First-principles data

| crystal | case | theory | remark | ε(+1/-1) − E_VBM, 4H-SiC [eV] | ε(0/-1) − E_VBM, 4H-SiC [eV] |
|---|---|---|---|---|---|
| an O vacancy with added F near the interface of SiO2 on the polar faces of 4H-SiC | 0.9 Å into the amorphous SiO2 from interface 1, the Si face, (0001), of 4H-SiC against SiO2 | HSE06 | one site in one model; the passivant doesn't stay bonded at the defect; this method missed its lab check | 2.79 | 2.80 |